Simulation summary

With HSE06-D3(BJ)//r2SCAN+rVV10, we obtain for the reaction O-H* + O-Ta(NtBu)(NEt2)2* → (O)2Ta(NtBu)(NEt2)* + HNEt2 (later ligand exchange; following O-H* + Ta(NtBu)(NEt2)3 → O-Ta(NtBu)(NEt2)2* + HNEt2; the grafted Ta is bonded to two O and one OH of the surface) on hydroxylated monoclinic HfO2(001), with 7.6 bridging OH per nm² (1.06 nm² cell) (remark: r2SCAN+rVV10 missed its lab check on barriers; the path ends above the lowest product, and the step's own rise may be far lower) an overall activation energy (maximum energy increase from any state to any later state, including desorption) of 1.70 eV. Calculations on the ligand transfer F* + GeCl4 → Cl* + GeFCl3, which hands Cl to the added Al atom (originally bonded to 5 F) on α-AlF3(01-12) + 1 AlF3 (1.92 nm² supercell) with transition-state theory on RPBE//r2SCAN+rVV10 (remark: r2SCAN+rVV10 missed its lab check on barriers; a higher saddle may lie on the way; a lower path may exist; the barrier may be largely the molecule's release from another site) yield a log10 of the rate of passing over the activation barrier in s⁻¹ per available site, gas reactant at 1 Torr, 150 °C of -12.8, a log10 of the rate of passing over the activation barrier in s⁻¹ per available site, gas reactant at 1 Torr, 250 °C of -10.0 and a log10 of the rate of passing over the activation barrier in s⁻¹ per available site, gas reactant at 1 Torr, 350 °C of -8.0.